{"formula": "w-aluminum nitride", "case": "vacancy–hydrogen complex (v_N–H_i), charge -1, spin 1/2, about C1 symmetry, nucleus: Al with 3 N at 1.90 to 1.92 Å, with the most spin", "xc": "r²SCAN on HSE06 geometries", "²⁷Al C_Q [MHz]": -3.13, "integrated spin magnetization in the atom's Voronoi volume [electrons]": 0.183}
{"formula": "wurtzite ZnO with Be on 16.7% of the cation sites", "case": "stress-free, one quasi-random Zn40Be8O48 cell", "xc": "DFT-PBEsol", "remark": "the same calculation in r2SCAN+rVV10 missed its lab check", "basal-plane high-frequency permittivity ε_∞,11, 3 ∥ c": 4.53, "ε_∞ parallel to c": 4.63}
{"formula": "the gas-phase dissociative electron attachment e⁻ + Ir(thd) → Ir⁻ + thd", "case": "thd: 2,2,6,6-tetramethyl-3,5-heptanedionato", "xc": "r²SCAN-D4//ωB97X-D3(BJ)", "remark": "not checked against measurements", "thermodynamic energy threshold E_thr at 0 K [eV]": 1.93}
{"formula": "amorphous InGaZnO_x (In/Ga/Zn molar ratio 10/1/1)", "case": "O atom (neighbours Zn at 1.95 Å (which has 4 O), In at 2.13 Å (4 O), In at 2.17 Å (5 O), In at 2.29 Å (5 O); 2.46 Å from the defect) at an O vacancy holding one H (charge +1; as H on metal; the missing O was bonded to 3 In; nearest metals In at 1.8 Å, In at 2.2 Å, In at 2.3 Å, In at 3.2 Å and In at 3.6 Å)", "xc": "HSE06 ΔSCF on r²SCAN geometries", "remark": "not checked against measurements; a learned potential made the glass; without the cell's charged background, about 0.2 eV higher per unit of positive charge", "ΔE_B(O 1s) with respect to the pristine-film O average [eV]": 0.55}
{"formula": "rutile TiO2 codoped with 2 Zn_Ti and 4 Ta_Ti per 12 f.u.", "case": "lowest arrangement found, stress-free, space group Cmm2, the ideal rutile cell's axes a ≤ b", "xc": "DFT (LDA)", "remark": "the same calculation in r2SCAN+rVV10 missed its lab check; undoped rutile TiO2 comes out much too soft", "soft TO mode frequency for E ∥ a [1/cm]": 161, "soft phonon frequency for polarization along b [1/cm]": 161, "soft-mode frequency along the c axis [1/cm]": 127, "a-axis soft-mode contribution normalized to the a-axis ionic dielectric constant": 0.51, "soft-mode fraction of the ionic dielectric constant along b": 0.51, "ratio of the soft-mode dielectric strength to the ionic permittivity along c": 0.10}
{"formula": "reaction Ru(cyclo[C(C(CH3)2)CHCHC(CH3)CHCH])(chd)* → Ru(chd)* + cyclo[C(C(CH3)2)CHCHC(CH3)CHCH]* on Ru(0001)", "case": "chd: 1,3-cyclohexadiene", "xc": "rev-vdW-DF2", "remark": "this method missed its lab check; a bond is so stretched that an adsorbate may be little more than its pieces; the path may not begin at the reactant's pose; no saddle was found on the path", "forward barrier on the proposed reaction coordinate, measured from the adsorbed reactant [eV]": 0.00}
{"formula": "an isolated pair of neutral P and Pt atoms", "case": "lowest electronic state found, relative to the separate atoms", "xc": "scalar-relativistic LDA", "remark": "not checked against measurements; lacks spin-orbit coupling, which matters here", "potential energy of interaction with the atoms 1.6 Å apart [eV]": -0.217, "potential energy of interaction with the atoms 1.8 Å apart [eV]": -4.644, "potential energy of interaction with the atoms 2 Å apart [eV]": -5.643}
{"formula": "elementary step NCCHO* + * → HCO* + CN* on Cu(111)", "xc": "optB88-vdW//rev-vdW-DF2", "remark": "the same calculation in rev-vdW-DF2 missed its lab check", "barrier height from the adsorbed reactant to the transition state [eV]": 0.77, "transition-state energy referenced to the vapor-phase reactant [eV]": 0.08}
{"formula": "CH3C(CH2)(CH3)N(ads) on Mo(110)", "xc": "optB88-vdW//rev-vdW-DF2", "remark": "the same calculation in rev-vdW-DF2 missed its lab check", "formation energy w.r.t. CH4(g) + NH3(g) + H2(g) [eV]": 1.10}
{"formula": "V_O defect in a stack of a-Al2O3 sandwiched between W(110) electrodes", "case": "in a-Al2O3, 8.4 Å from the outermost atomic plane of the electrode at interface 2, coordinated by 3 Al, 8.8×10¹³ cm⁻²", "xc": "DFT-r2SCAN", "remark": "one site in one model; another charge is nearly as low; unstable Bader basins", "number of electrons transferred from the defect to the electrode (Bader)": -0.03}
{"formula": "O-deficient orthorhombic Pca2_1 Hf0.5Zr0.5O2 with uncompensated vacancies on 3.12% of the O sites", "case": "stress-free, one Hf16Zr16O62 SQS, monodomain, 1 = long axis, 3 = polarization direction with fluorite as the nonpolar reference", "xc": "DFT (LDA)", "remark": "not checked against measurements", "C44 [GPa]": 91, "C55 [GPa]": 98, "C66 [GPa]": 137}
{"formula": "P42/mnm phase of SnO2 containing 1.7×10²¹ tantalum atoms per cm³ in place of 6.25% of its tin atoms", "case": "periodically doped with neutral impurities, r2SCAN cell parameters from before doping, excluding SOC", "xc": "LAK on r²SCAN geometries", "remark": "not checked against measurements; one dopant per cell can't show mixed charge states; dopant states pin the Fermi level, so the carrier count is an estimate", "free-electron count per dopant": 0.77}
{"formula": "pair of neutral Ti atoms in vacuum", "case": "lowest state found, V(r)/(Z_1Z_2e²/4πε_0r)", "xc": "scalar-relativistic r²SCAN", "remark": "not checked against measurements", "ratio of the interatomic potential to the unscreened nuclear Coulomb repulsion at 0.5 Å": 0.0675, "ratio of the interatomic potential to the unscreened nuclear Coulomb repulsion at 0.6 Å": 0.0461, "ratio of the interatomic potential to the unscreened nuclear Coulomb repulsion at 0.7 Å": 0.0293}
{"formula": "Si(100)-(2×1), with one H on each dimer atom", "case": "reacted Br2 (split into 2 × Br (on Si)), coverage 0.85 per nm²", "xc": "r²SCAN on r²SCAN+rVV10 geometries", "remark": "other products may be lower", "adsorption-induced vacuum level shift ΔE_vac (relative to the surface without adsorbate) [eV]": 0.34}
{"formula": "Ir_2 adsorbed on TMS-functionalized α-cristobalite SiO2(101) (2.4 O-TMS and 2.4 OH groups per nm²)", "case": "most favorable adsorption geometry found, cluster unreacted with the surface", "xc": "rev-vdW-DF2", "remark": "the same calculation in r2SCAN+rVV10 missed its lab check; may include a change of the surface itself; an atom lies within the surface; rests on an intact structure that is metastable against reacting with the surface", "−E_form per atom of the adsorbed cluster, relative to isolated adatoms (positive = stable) [eV]": 1.07, "ΔE for detaching one adatom to infinite separation on the surface [eV]": 2.14, "E_f/atom, referenced to the bulk metal [eV]": 4.68, "cluster binding energy per atom with respect to atoms in vacuum (> 0 if bound) [eV]": 3.03}
{"formula": "AlN (wurtzite), Sc content 41.7% of cation sites", "case": "(0001) film biaxially strained by +1%, one Al28Sc20N48 SQS, P reversal in 48 f.u., lowest path found, path unconstrained", "xc": "r²SCAN+rVV10", "volume per cation site (TS) [Å3]": 23.36, "c/a ratio at the transition state": 1.447, "calculated E_gap (at the transition state) [eV]": 2.60}
{"formula": "oxygen vacancy in amorphous In–Zn–O (In:Zn = 2:1)", "case": "E_F = E_CBM, μ = ½E(O2)", "xc": "DFT-r2SCAN", "remark": "a learned potential made the glass; not checked against measurements", "standard deviation over samples of the lowest formation energy plus long-range migration barrier, charge +2 [eV]": 0.14}
{"formula": "Al(CH3CH(CH2)CH3)2Cl(ad) → Al(CH3CH(CH2)CH3)2(ad) + Cl(ad) on RuAl(100) (Al-terminated)", "xc": "rev-vdW-DF2", "aluminum-chlorine distance in the activated complex (bond being broken) [Å]": 3.80, "transition-state imaginary-mode wavenumber with immobile slab atoms, sign dropped [1/cm]": 15, "net atomic Bader charges summed over the adsorbate in the transition state [e]": -0.58, "ZPE(TS) − ZPE(reactant state) [eV]": -0.02}
{"formula": "F on O's site in amorphous In-Ga-Zn oxide (In:Ga:Zn = 2:1:1)", "case": "at an O site originally bonded to In at 2.02 Å, In at 2.06 Å, In at 2.12 Å, Fermi level at the conduction band minimum, against ½F2 and ½O2", "xc": "HSE06 (relaxed in HSE06)", "remark": "a learned potential made the glass; not checked against measurements; one site in one model; the ion has left its site, so it's more like an interstitial near a neutral vacancy", "E^f (q = -1) [eV]": -0.24}
{"formula": "monoclinic zirconia", "sg": "No. 14", "case": "gold incorporated on the zirconium sublattice (Au_Zr), minimum-energy configuration at every charge state", "xc": "DFT-HSE06", "remark": "the supercell may bias an open shell's anisotropy; not checked against measurements", "lowest eigenvalue of the elastic dipole tensor in charge state +2, with the Fermi level at the VBM (positive for lattice expansion) [eV]": -7.6, "middle eigenvalue of the elastic dipole tensor, charge state +2, E_F at the valence band maximum (positive for lattice expansion) [eV]": 4.1, "highest elastic dipole principal value for the defect with charge +2, Fermi level at the top of the valence band (expansion positive) [eV]": 8.2}
{"formula": "wurtzite-structure AlN alloyed with Y at 16.7% cation-site occupancy, Y atoms filling entire columns along c", "case": "σ = 0, Al40Y8N48 supercell, monodomain", "xc": "DFT-PBEsol", "remark": "not checked against measurements", "C11 [GPa]": 302, "C12 [GPa]": 142, "C13 [GPa]": 111, "C33 [GPa]": 294, "C44 [GPa]": 93}
{"formula": "orthorhombic titanium disilicide (TiSi2)", "sg": "No. 70", "case": "unsupported (001) film with a thickness of 1.49 nm, made, a < b < c, 7 atomic layers thick, T = 300 K, transport along [1-10]", "xc": "DFT-r2SCAN", "remark": "not checked against measurements", "ballistic conductance per unit width G/W [G₀/nm]": 7.05, "Sharvin conductance per unit area [×10¹⁵ S/m²]": 0.366, "ballistic conductance per area normalized to the bulk value": 0.589, "σ/σ_bulk (same constant τ)": 0.366}
{"formula": "zinc-blende gallium arsenide", "sg": "No. 216", "case": "phosphorus incorporated on the gallium sublattice (P_Ga), charge +1, spin 1/2, about C3v symmetry, nucleus: As with 4 Ga at 2.45 to 2.47 Å, 4.0 Å from the atom with the most spin, mean of 3 alike", "xc": "PBEsol on HSE06 geometries", "C_Q(⁷⁵As) [MHz]": 15.1, "integrated spin magnetization in the atom's Voronoi volume [electrons]": 0.007}
{"formula": "bare (110) face of NiAl", "case": "surface Al atom (bonded to 6 Ni and 2 Al, and to O of the adsorbate; 0.2 Å above the adsorbate-free surface's top heavy atom) beside intact adsorbed hexafluoroacetylacetone (enol), coverage = 1.08/nm2", "xc": "r²SCAN on r²SCAN+rVV10 geometries", "initial-state Bader charge of Al (no core hole) [e]": 1.83, "q_Bader(Al) with the core hole (hole charge included) [e]": 0.54}
{"formula": "amorphous In-Zn oxide (In:Zn = 1:3)", "case": "O atom (bonded to 2 In and 2 Zn; 2.84 Å from the defect) at an O vacancy holding one H (charge +1; as H on metal; the missing O was bonded to 4 Zn; nearest metals Zn at 1.7 Å, Zn at 2.0 Å, Zn at 2.4 Å, Zn at 2.6 Å and Zn at 3.4 Å)", "xc": "DFT-r2SCAN", "remark": "not checked against measurements; a learned potential made the glass; includes a lasting rearrangement of the glass; without the cell's charged background, about 0.2 eV higher per unit of positive charge; with the core hole its sign may differ", "initial-state ΔBE(O 1s) vs. the O mean in the defect-free film [eV]": -0.05, "initial-state ΔBE(O 1s) vs. the same atom without the defect [eV]": 0.16}
{"formula": "gas-phase reaction Sc(Me-amd)3 + H2O → Sc(OH)(Me-amd)2 + HMe-amd", "case": "Me-amd: N,N'-dimethylacetamidinato", "xc": "PBE0-D3(BJ)", "remark": "not checked against measurements", "reaction enthalpy ΔH_r at T = 298 K [kJ/mol]": 14.8, "entropy of reaction at 298 K and 1 bar [J/(mol K)]": 67}
{"formula": "the gas-phase dissociative ionization e⁻ + Ir(hfac)(cod) → Ir(cod)⁺ + hfac + 2 e⁻", "case": "cod: 1,5-cyclooctadiene, hfac: hexafluoroacetylacetonato", "xc": "PBE0-D3(BJ)//ωB97X-D3(BJ)", "remark": "not checked against measurements", "thermodynamic energy threshold E_thr at 0 K [eV]": 11.18}
{"formula": "TiN", "sg": "Fm-3m", "case": "Na migration by the vacancy mechanism, on Ti's site, paired with a vacancy of Ti", "xc": "RPBE on r²SCAN geometries", "remark": "not checked against measurements", "solute–vacancy binding energy (positive = attractive) [eV]": -0.02}
{"formula": "gas-phase ion-pair formation e⁻ + Zn(NHMe) → Zn⁺ + NHMe⁻ + e⁻", "xc": "ωB97M-V//ωB97X-D3(BJ)", "remark": "not checked against measurements", "thermodynamic energy threshold E_thr at 0 K [eV]": 9.65}
{"formula": "amorphous InGaZnO4", "case": "O atom (of a hydroxyl; neighbours Zn at 2.07 Å (which has 5 O), Zn at 2.09 Å (5 O), In at 2.26 Å (7 O); H at 0.988 Å; 0.99 Å from the defect) at interstitial H (charge +1; as a hydroxyl; nearest metals Zn at 2.2 Å, Zn at 2.4 Å, Zn at 2.7 Å, In at 2.7 Å and In at 2.9 Å)", "xc": "r²SCAN with half a core hole", "remark": "such values missed their lab check; a learned potential made the glass", "O K-edge absorption onset shift relative to the same atom without the defect [eV]": 1.86, "shift of the intensity-weighted mean energy of the O K-edge absorption vs. the same atom with the defect absent [eV]": 0.95}
{"formula": "gaseous CCl4", "case": "name: carbon tetrachloride", "xc": "r²SCAN-D4//ωB97X-D3(BJ)", "remark": "this method's mean absolute error is over its lab check's limit", "vertical ionization energy [eV]": 10.78}
{"formula": "a 3-layer stack of α-In2Se3 (fourfold side down) in AbBcA BaAcB AbBcA stacking", "case": "sites lettered from the bottom, anions in capitals", "xc": "r²SCAN+rVV10", "cell parameter a (kept at the isolated-layer value) [Å]": 4.028}